Ga3Se2S, sheet by PBE → average nearest-neighbor distance ⟨dNN⟩ 2.419 Å, z_max − z_min of the atomic positions 4.907 Å, a-axis length 6.509 Å, Se–neighbour distance averaged over the 3 closest atoms 2.497 Å, S–neighbour distance averaged over the 3 closest atoms 2.380 Å
BC2N (P2221, no. 17), neutral N self-interstitial (N_i), under -0.8% of biaxial strain in the (010) plane, 64-atom cell, from the pure elements by PBE (remark: doubtful: it includes the strain energy of another functional's geometry) → formation energy E_f 8.30 eV